Formula & Symmetry & Method & Smallest interatomic separation [angstrom] \\
\hline
Se2SiO6 & P2_1/c & DFT-LDA & 1.712 \\
AlB2N3 & Cc & r²SCAN & 1.431 \\
Al9Pt2 & P2_1/c & GGA-PBEsol & 2.512 \\
wolframite WNiO4 & - & GGA-PBEsol & 1.812 \\